First-principles data

Task: estimate the HSE06 result for Al₃PtWTi (Amm2).
Answer: softest optical mode frequency at q = 0 (negative if unstable) 112.6 cm-1

Q: What does r2SCAN give for RbMgSb (P4/nmm)?
A: The softest optical mode frequency at q = 0 (negative if unstable) is 63.57 cm-1, the orientationally averaged electronic relative permittivity εr,∞ is 6.530 and the polarization-averaged long-wavelength refractive index is 2.555.

Q: What does PBEsol give for In₂Ni₄Ti₄SbAs (I-4)?
A: The softest optical mode frequency at q = 0 (negative if unstable) is 105.1 cm-1.

Q: What does r2SCAN give for Sc2BiO2 (I4/mmm) (on the lattice of Y2BiO2)?
A: The softest optical mode frequency at q = 0 (negative if unstable) is -37.44 cm-1.

Q: What does r2SCAN give for ordered Sn₀.₁₂₅Ge₀.₇₅Si₀.₁₂₅ (P3m1) (at a pressure of 1 GPa)?
A: The softest optical mode frequency at q = 0 (negative if unstable) is 45.14 cm-1.

Task: estimate the PBEsol result for InZnAsTe (R3m).
Answer: softest optical mode frequency at q = 0 (negative if unstable) 39.73 cm-1

Q: What does HSE06 give for TaZn₄PN₆ (Cm)?
A: The softest optical mode frequency at q = 0 (negative if unstable) is 116.3 cm-1.

Task: estimate the LDA result for NbAl2 (P6/mmm).
Answer: softest optical mode frequency at q = 0 (negative if unstable) 107.9 cm-1

Q: What does HSE03 give for L12 TiAl3 (Pm-3m) (-0.5% biaxial strain in the (001) plane)?
A: The softest optical mode frequency at q = 0 (negative if unstable) is 265.9 cm-1.

Task: estimate the MACE-MPA-0 (machine-learned potential) result for Mo₄RuNb₃ (P4/mmm).
Answer: softest optical mode frequency at q = 0 (negative if unstable) 57.76 cm-1

Task: estimate the HSE06 result for Ca₂BaSb₂ (P-3m1).
Answer: softest optical mode frequency at q = 0 (negative if unstable) 72.21 cm-1

Task: estimate the PET-OMAD-S (machine-learned potential) result for LuSc2AlN4 (R3m).
Answer: softest optical mode frequency at q = 0 (negative if unstable) 100.4 cm-1, isotropic average of the lattice thermal conductivity tensor at 300 K 8.727 W/(m K), phonon thermal conductivity κph in the plane normal to c at 300 K 10.78 W/(m K), c-axis lattice thermal conductivity at 300 K 4.617 W/(m K) and average κL at 300 K (isotopically pure) 8.729 W/(m K)

Q: What does PBEsol give for CuK₄TlO₂S (P4/mmm)?
A: The softest optical mode frequency at q = 0 (negative if unstable) is -44.45 cm-1.

Q: What does HSE12s give for InSb (Cmcm)?
A: The softest optical mode frequency at q = 0 (negative if unstable) is 14.75 cm-1.

Task: estimate the HSE06 result for La3SbBi2 (P-3m1).
Answer: softest optical mode frequency at q = 0 (negative if unstable) 62.33 cm-1

Task: estimate the MACE-MPA-0 (machine-learned potential) result for CaBaS₂O₈ (R-3).
Answer: softest optical mode frequency at q = 0 (negative if unstable) 65.61 cm-1